Formula  Symmetry  System  Method  Density of states N(E) averaged over approximately EF ± 0.4 eV [states/eV per atom]
Ca2Ir4Ga3Al  P-4m2  -  r2SCAN+SOC  0.396
Sr5Ga2Al3Sn  P-6m2  neutral Ga on the Al site, supercell of 33 atoms  HSE06  0.289